NiAs-type ScTe (space group P63/mmc), +2% strain applied along the [1-100] axis by LAK => computed E_gap 0.00 eV
L12 HfPt3 (space group Pm-3m) by PET-OMat-S (machine-learned potential) (remark: without LO-TO splitting) => highest phonon wavenumber at q = 0 (without LO–TO splitting) 160 cm-1
Cs2SeF2Br4 (space group I4/mmm) by DFT-PBEsol => directional harmonic mean hole mass ⟨1/mh*⟩⁻¹ 1.356 m0, maximum zone-centre vibrational frequency of the computational cell 446.8 cm-1
Rh3Zn (space group P63/mmc), at the lattice parameters of Cu3Zn by DFT-PBEsol => computed E_gap 0.00 eV
Cd2Al2SiGeN6 (space group P1) by DFT-r2SCAN => mean atomic volume 11.7 Å³ per atom
FrRbS4 (space group C2/m) by DFT-PBEsol => mean atomic volume 29.4 Å³ per atom
AsBi2SbSe2Te4 (space group Pm) by r²SCAN+D3(BJ) => mean atomic volume 31.0 Å³ per atom
ClLuSe (space group F-43m) by DD-r²SCANH => computed minimum direct band gap 3.515 eV, median optical excitation energy 7.641 eV
K3SSc3Se2Te3 (space group Cm) by DFT (LDA) => formation energy from the elements -1.51 eV per atom
GePb3S3Se (space group Pmmm), at the lattice parameters of SnPb3S3Se by DFT-HSE06 => computed E_gap 0.53 eV
BrC2NO (space group P-1) by rVV10 (remark: without LO-TO splitting) => highest phonon wavenumber at q = 0 (without LO–TO splitting) 2209 cm-1
CuAlGaS3Br (space group Cm) by DFT-HSE06 => computed E_gap 2.49 eV
Ge9Pb (space group I-4m2) by DFT-PBEsol => min. optical phonon freq. at Γ (imag. as negative) 31.97 cm-1
Cu5NiSn2 (space group Amm2) by vdW-DF-cx => near-Fermi-level density of states (DOS, window half-width ≈ 0.2 eV) 0.369 states/eV per atom
TaO2H (space group R3m) by rVV10 => min. optical phonon freq. at Γ (imag. as negative) 356.7 cm-1
AlF6Y (space group Fm-3m) by DFT (LDA) => average electron effective mass 0.61 m0